{"compound": "rutile TiO2 supercell (8 formula units) containing 1 oxygen vacancy and 2 Al substituting for Ti", "system": "most stable structure found, P1 symmetry, (110) film epitaxially constrained to MoO2, axes referred to ideal rutile with a ≤ b", "method": "GGA-PBEsol", "remark": "the same calculation in r2SCAN+rVV10 missed its lab check; the cell is polar, so this may be a frozen ferroelectric's response; r2SCAN+rVV10 missed a lab check of how strain shifts anatase's soft mode; undoped rutile TiO2 comes out much too soft", "soft-mode frequency (E ∥ a) [cm⁻¹]": 84, "soft-mode frequency along the b axis [cm⁻¹]": 84, "soft TO mode frequency for E ∥ c [cm⁻¹]": 126, "Δε_soft/ε_ion along a": 0.47, "fractional soft-mode contribution to ε_ion along b": 0.47, "fractional soft-mode contribution to ε_ion along c": 0.27}
{"compound": "bare TiN(100)", "system": "reaction [C6H13S]* + MoO2Cl2 → Cl* + [C6H13S]MoO2Cl at a full inhibitor layer of hexanethiol (bound by HexSH → C6H13S* + ½ H2; 5.6 per nm²), less one molecule per cell,, 1.78 nm² cell, gas at 10 Pa", "method": "transition-state theory on rev-vdW-DF2//r2SCAN+rVV10", "remark": "not checked against measurements; a lower path may exist; from a constrained structure, not a true saddle; its electronic state is in doubt; the top may be a constrained point on the way into the layer; with estimated vibrations", "log10 of the site-normalized net reaction rate in s⁻¹ at 250 °C, with competing channels neglected": -11.7, "log10 of the site-normalized net reaction rate in s⁻¹ at 400 °C, with competing channels neglected": -5.8, "log10 of the site-normalized net reaction rate in s⁻¹ at 550 °C, with competing channels neglected": -2.0}
{"compound": "HfF4(100) carrying one additional HfF4 formula unit", "system": "reaction HfBr* + 3 F* → HfF3Br(g) at the added Hf atom (originally bonded to 6 F), 1.52 nm^2 surface supercell", "method": "ωB97M-V//r2SCAN+rVV10", "remark": "not checked against measurements", "desorption energy of the volatile etch product [eV]": 2.09}
{"compound": "V_O in a-In-Ga-Zn-O (In:Ga:Zn = 3:2:1)", "system": "number of atoms: 174, sample index: 3, Fermi level: CBM, reference: ½O2", "method": "r²SCAN", "remark": "a learned potential made the glass; not checked against measurements", "formation energy at the most stable site in charge state +2 [eV]": 1.72, "formation energy at the most stable site in charge state 0 [eV]": 2.87}
{"compound": "the reaction Mo(NH2)* → Mo(NH)* + H* on Mo/N-terminated β-Mo2N(001)", "method": "optB88-vdW//rev-vdW-DF2", "remark": "this method puts whole depositions too far uphill; the program warned about an electronic state", "reaction energy with each species adsorbed separately [eV]": 0.13}
{"compound": "dual cation-doped m-Hf0.5Zr0.5O2 (P21/c) with La on 6.25% and Al on 6.25% of cation sites and charge-compensating vacancies on 3.12% of O sites", "system": "0 GPa, Hf14Zr14La2Al2O62 quasirandom supercell, single configuration", "method": "r2SCAN+rVV10", "remark": "not checked against measurements", "Hill-averaged bulk modulus [GPa]": 173, "arithmetic mean of the Voigt and Reuss shear moduli [GPa]": 84}
{"compound": "electron-induced fragmentation of a free Co(NO) molecule into a singly charged cobalt cation, neutral NO and 2 outgoing electrons", "method": "B2GP-PLYP-D3(BJ)//ωB97X-D3(BJ)", "remark": "not checked against measurements; a ground state's spin is unsure; lacks the spin-orbit correction", "thermochemical threshold E_th(0 K) [eV]": 7.97}
{"compound": "regular Si-Si bond with added H and Cl near the interface of SiO2 on Si(001) (model 2)", "system": "1.9 angstroms inside the silicon from interface 1", "method": "r²SCAN", "remark": "one site in one model; not checked against measurements", "passivation reaction energy (negative if exothermic) exchanging atoms with H2 molecules and Cl2 molecules (Fermi level at mid-gap of Si) [eV]": -1.28, "passivation reaction energy (negative if exothermic) from HCl (Fermi level at mid-gap of Si) [eV]": -0.31}
{"compound": "α-Al2O3(0001) slab with a fluorinated surface holding 10.2 F per nm²", "system": "ligand transfer F* + SiHCl(CH3)2 → Cl* + SiHF(CH3)2, which hands Cl to a top Al atom (originally bonded to 2 O and 2 F), 1.37 nm^2 surface supercell", "method": "HSE06-D3(BJ)//r2SCAN+rVV10", "remark": "r2SCAN+rVV10 missed its lab check on barriers; the starting site has a lower form", "E_a from the adsorbed state [eV]": 0.48, "transition-state energy vs. reactants at infinite separation [eV]": -0.29, "activation energy of the reverse reaction, measured from the adsorbed products [eV]": 0.59, "overall barrier including desorption (largest rise from any state to a later one) [eV]": 0.66}
{"compound": "EtCp/Ir(111)", "system": "cell cross-section 1.61 nm^2", "method": "rev-vdW-DF2", "work function at a coverage of 0.6 per nm² [eV]": 4.85, "adsorbate Bader charge, averaged over the adlayer, at 0.6 adsorbates/nm² [e]": -0.04, "work function at a coverage of 1.2 per nm² [eV]": 4.25, "adsorbate Bader charge, averaged over the adlayer, at 1.2 adsorbates/nm² [e]": -0.12, "work function at a coverage of 1.9 per nm² [eV]": 3.85, "adsorbate Bader charge, averaged over the adlayer, at 1.9 adsorbates/nm² [e]": -0.17}
{"compound": "H2O(ads) → OH(ads) + H(ads) on Rh(111) at a CO precoverage of 9.9 nm⁻²", "system": "cell cross-section 1.01 nm^2", "method": "optB88-vdW//rev-vdW-DF2", "remark": "the same calculation in rev-vdW-DF2 missed its lab check on clean surfaces' barriers", "E_TS − E_IS, with the adsorbed reactant as initial state [eV]": 1.52, "E_a of the reverse step, with the products adsorbed apart as the reference [eV]": 0.78, "saddle-point energy with respect to the gaseous reactant [eV]": 0.72, "coverage-induced shift of the transition-state energy from its clean-surface value, both relative to the gas phase [eV]": 0.28}
{"compound": "Si-C bond breaking by acid hydrolysis (H3O⁺, aqueous) in the SiF3-CH3 cluster model of a low-dielectric-constant organosilicate", "system": "1 further explicit water, etchant at 1 mol/L, an alternative to the lowest path found, direct path with no adduct", "method": "ωB97M-V/C-PCM//B3LYP-D4", "remark": "this method missed its lab check; a structure keeps a stray imaginary mode; with so few waters the separated reactants lie too high, so the etchant seems too reactive", "Gibbs free energy barrier at 25 °C (largest rise from the reactants or any preceding minimum) [kJ mol⁻¹]": 205.9}